Task: estimate the r²SCAN+rVV10 on rev-vdW-DF2 geometries result for an ordered monolayer of the phosphonic acid C10H6F17O3P (R-PO(OH)2 → RPO3H* + ½ H2, R = 1H,1H,2H,2H-perfluorodecyl) on bare WC(0001), ending in W (molecules packed at 2.28 per nm², 1 to a cell) (remark: this kind of calculation missed its lab check; such changes were mostly too negative).
Answer: coating-induced work function change -1.86 eV

Q: What does DFT (LDA) give for polar orthorhombic (Pca21) Hf0.5Zr0.5O2 with Mg on 3.12% of the cation sites and compensating vacancies on 1.56% of the O sites (ε = +1% (biaxial), (001) film, Zr16Hf15MgO63 SQS supercell, uniform P reversal, spacer and polar layers trading places) (remark: the same calculation in r2SCAN+rVV10 missed its lab check; real films switch at far lower fields)?
A: The intrinsic Ec from the steepest slope of the path (forward) is 27.8 MV/cm and the Ec (intrinsic, max. path slope, backward) is 29.3 MV/cm.

Task: estimate the rev-vdW-DF2 result for the band of the bend of OH bonded to Si (the higher in wavenumber of 2 such; one mode per cell) at the reacting site after the step O-H* + SiMe3(NEt2) → O-SiMe2(NEt2)* + CH4 on α-cristobalite SiO2(101) surface with 4.9 single silanol groups per nm² (computational cell 1.6 nm² in area) (remark: not checked against measurements; the product may have lower forms).
Answer: IR band intensity per simulation cell (electric field along the surface normal) 35 km/mol

Task: estimate the hybrid DFT (HSE06) result for an O vacancy with added N near the interface of amorphous Al2O3 on amorphous InGaZnO4 (2.4 Å into the amorphous InGaZnO4 from interface 1) (remark: one site in one model; a nearby site is lower; a lower state of another sort isn't counted; a lower structure may be missing; includes a wider rearrangement of the stack; not checked against measurements).
Answer: passivation reaction energy at the midgap Fermi level of amorphous InGaZnO4, chemical potential set by N2 molecules (negative if exothermic) -1.26 eV and passivation reaction energy at the midgap Fermi level of amorphous InGaZnO4, NH3 consumed and 3/2 H2 formed (negative if exothermic) -0.15 eV

Q: What does DD-r²SCAN + one-dimensional multiphonon theory with HSE06 coupling give for the point defect Cd_Ga in β-Ga2O3 (C2/m, #12) (Ga site surrounded by 6 O atoms averaging 2.00 Å away, m_tot(q = +1) = 2 μB, m_tot(q = 0) = 1 μB) (remark: the carrier moves to other atoms on the way, and a lower barrier may exist; the host also self-traps holes; such values missed their lab check badly, and real capture can be far faster)?
A: The σp (direct multiphonon, 300 K, q = 0) is 5.4e-16 cm².

Task: estimate the DFT (r2SCAN) result for polar orthorhombic (Pca21) HfO2 with Gd on 6.25% of the cation sites and compensating vacancies on 1.56% of the O sites (ε = -2% (biaxial), (001) film, Hf30Gd2O63 SQS supercell, uniform P reversal, spacer and polar layers trading places) (remark: not checked against measurements).
Answer: polarization switching barrier 71.8 meV per formula unit, E_reversed − E_initial (dopants fixed in place) 24.9 meV per formula unit and ½ΔP on switching, c-axis component 53.7 μC/cm²

Task: estimate the r²SCAN+rVV10 result for pristine CoSi2(111) slab with Si-Co-Si trilayer termination after S adsorption at 12.8 per nm² (periodic surface cell, 1.10 nm² in area) (remark: a rebuilt layer, which a real surface needn't reach).
Answer: mean Bader charge (added S bonded to 1 Co and 2 Si, with at least one of those over 0.6 Å above it) -1.24 e, mean S-Co bond length (added S bonded to 1 Co and 2 Si, with at least one of those over 0.6 Å above it) 2.354 Å and mean S-Si bond length (added S bonded to 1 Co and 2 Si, with at least one of those over 0.6 Å above it) 2.186 Å

Task: estimate the DFT (r2SCAN) result for the Cl_C–H_i center in 4H-SiC (quasi-cubic (k) C site, total magnetic moment 1 μB for q = +1 and 0 μB for q = 0, metastable configuration for q = 0) (remark: depends on the cell's size; such values missed their lab check).
Answer: Franck–Condon relaxation energy in charge state +1 after a vertical transition from charge state 0 0.43 eV, Huang–Rhys factor S for relaxation in charge state +1 from the geometry of charge state 0 7.7, effective phonon energy ħΩ in charge state +1, along the +1/0 configuration coordinate 50 meV, Franck–Condon relaxation energy in charge state 0 after a vertical transition from charge state +1 0.28 eV, Huang–Rhys factor S for relaxation in charge state 0 from the geometry of charge state +1 4.8 and effective phonon energy ħΩ in charge state 0, along the +1/0 configuration coordinate 47 meV